First-principles data

| Compound | System | Functional | Remark | Arrhenius activation energy of molecular desorption (250 °C) [eV] | Log10 of the rate constant of molecular desorption in s⁻¹ (150 °C) | Log10 of the rate constant of molecular desorption in s⁻¹ (250 °C) |
|---|---|---|---|---|---|---|
| aminated (001) surface of monoclinic HfO$_{2}$ with bridging NH$_{2}$ and OH densities of 3.8 and 3.8 nm⁻², respectively | RuO4 adsorbed, cell footprint 1.06 nm² | transition-state theory on HSE06-D3(BJ)//r2SCAN+rVV10 | not checked against measurements; includes a rearrangement of the surface; the slab has a lower form | 0.47 | 11.6 | 12.7 |